First-principles data

At the HSE06 level, WAlLuO6 in #149 shows a theoretical smallest direct gap of 4.606 eV.

At the mTASK level, Ca4Ba2P2SbAs in #107 shows a theoretical smallest direct gap of 3.569 eV.